DFT (r2SCAN) predicts that NdS2 (space group P4/nmm) has a S–S nearest-neighbor distance of 2.81 Å and a minimum neodymium–sulfur bond distance d_min of 2.92 Å.

r2SCAN+rVV10 gives PuAuI6 (space group P-1) a minimum gold–iodine bond distance d_min of 2.65 Å and a minimum plutonium–iodine bond distance d_min of 3.14 Å.

r2SCAN+rVV10 gives C10H10O4 (space group P-1) a minimum hydrogen–oxygen bond distance d_min of 1.01 Å, a minimum carbon–hydrogen bond distance d_min of 1.07 Å, a C–C nearest-neighbor distance of 1.20 Å and a minimum carbon–oxygen bond distance d_min of 1.23 Å.

DFT (r2SCAN) predicts that CdCe2N2Se2 (space group P4_2/nmc) has a minimum cerium–nitrogen bond distance d_min of 2.27 Å and a minimum cadmium–selenium bond distance d_min of 2.66 Å.

r2SCAN+rVV10 gives ordered Rb0.5Li0.5NpSe2 (space group Cmcm) a minimum lithium–selenium bond distance d_min of 2.49 Å, a minimum neptunium–selenium bond distance d_min of 2.92 Å and a minimum rubidium–selenium bond distance d_min of 3.39 Å.

DFT (r2SCAN) predicts that Al8Rh2Fe (space group Immm) has a minimum iron–aluminum bond distance d_min of 2.49 Å and a minimum rhodium–aluminum bond distance d_min of 2.55 Å.

DFT (r2SCAN) predicts that Bi2Pd5 (space group C2/m) has a minimum palladium–bismuth bond distance d_min of 2.81 Å and a Pd–Pd nearest-neighbor distance of 2.87 Å.

DFT (r2SCAN) predicts that PdRhY2 (space group P4/mmm) has a minimum yttrium–palladium bond distance d_min of 2.99 Å and a minimum yttrium–rhodium bond distance d_min of 2.99 Å.

DFT (r2SCAN) predicts that SnBeNa2F6 (space group P1) has a minimum beryllium–fluorine bond distance d_min of 1.53 Å, a minimum tin–fluorine bond distance d_min of 2.06 Å and a minimum sodium–fluorine bond distance d_min of 2.25 Å.

r2SCAN+U gives PuBa6O8 (space group Fm-3m) a minimum plutonium–oxygen bond distance d_min of 2.27 Å and a minimum barium–oxygen bond distance d_min of 2.73 Å.

DFT (r2SCAN) gives AlCuTm (space group P-62m) a minimum copper–aluminum bond distance d_min of 2.56 Å and a minimum thulium–copper bond distance d_min of 2.87 Å.

DFT (r2SCAN) gives NiCuS2 (space group Pmn2_1) a minimum copper–sulfur bond distance d_min of 2.23 Å and a minimum nickel–sulfur bond distance d_min of 2.23 Å.